At the r2SCAN+U level, orthorhombic FeBi3O6 (#36) (remark: has imaginary modes; without LO-TO splitting) shows an ω_max(Γ) of 618 1/cm.
According to r²SCAN, orthorhombic ZrPb2F8 (#62) (remark: has imaginary modes; without LO-TO splitting) has an ω_max(Γ) of 551 1/cm.
At the r2SCAN+rVV10 level, cubic In8As7P (#216) (remark: without LO-TO splitting) shows an ω_max(Γ) of 299 1/cm.
At the r2SCAN+U level, hexagonal perovskite NiRbCl3 (remark: without LO-TO splitting) shows an ω_max(Γ) of 286 1/cm.